Cu1 Er1 O8 W2 (P-1, No. 2) by DFT-r2SCAN → occupation n_5d per Er atom 1.1, Er 5d-band center vs. VBM (occupied states) -5.58 eV, occupation n_3d per Cu atom 9.6, Cu 3d-band center vs. VBM (occupied states) -0.83 eV, occupation n_5d per W atom 3.1, W 5d-band center vs. VBM (occupied states) -6.50 eV
Cd1 Cl6 La1 Rb1 (P-31c, No. 163) by r2SCAN+rVV10 → occupation n_4p per Rb atom 6.0, Rb 4p-band center vs. VBM (occupied states) -8.02 eV, occupation n_5d per La atom 1.5, occupation n_4f per La atom 0.2, La 4f-band center vs. VBM (occupied states) -0.55 eV, occupation n_4d per Cd atom 10
Bi1 Fe1 O6 Ta1 (P4_2nm, No. 102) by r2SCAN+U → occupation n_6s per Bi atom 1.5, EF-referenced center of mass of the occupied Bi 6s partial DOS -8.65 eV, occupation n_6p per Bi atom 1.1, EF-referenced center of mass of the occupied Bi 6p partial DOS -4.99 eV, occupation n_3d per Fe atom 5.6, EF-referenced center of mass of the occupied Fe 3d partial DOS -6.59 eV
Cu1 N1 Ti2 (Cmcm, No. 63) by DFT-r2SCAN → occupation n_3d per Ti atom 2.8, EF-referenced center of mass of the occupied Ti 3d partial DOS -2.50 eV, occupation n_3d per Cu atom 9.7, EF-referenced center of mass of the occupied Cu 3d partial DOS -3.29 eV, occupation n_2p per N atom 4.1, EF-referenced center of mass of the occupied N 2p partial DOS -5.58 eV